Computed values

* amorphous InGaZnO4, O atom (neighbours Ga at 1.84 Å (which has 4 O), In at 2.17 Å (6 O), In at 2.22 Å (6 O), In at 2.59 Å (6 O); 3.96 Å from the defect) at an O vacancy holding one H (charge +1; as H on metal; the missing O was bonded to 2 Ga and 1 Zn; nearest metals Zn at 2.2 Å, Ga at 2.2 Å, Ga at 2.4 Å, Zn at 2.8 Å and Ga at 3.2 Å): r²SCAN ΔSCF (remark: not checked against measurements; a learned potential made the glass; without the cell's charged background, about 0.2 eV higher per unit of positive charge) core-level O 1s binding-energy shift (relative to its element's mean in the defect-free film) -0.10 eV